Simulation summary

| crystal | case | functional | remark | ¹⁴N nuclear quadrupole coupling constant [MHz] |
|---|---|---|---|---|
| aluminum nitride | Pt-on-Al substitution (PtAl), charge -2, spin 1/2, about C1 symmetry, nucleus: N with 4 Al at 1.88 to 1.91 Å, 3.21 Å from the atom with the most spin | PBEsol on HSE06 geometries | the sign means little, as η is near 1 | 0.15 |